First-principles data

We ran r2SCAN on MgNbF$_6$ [P4/m] and found that its mean atomic volume is 15 Å³/atom.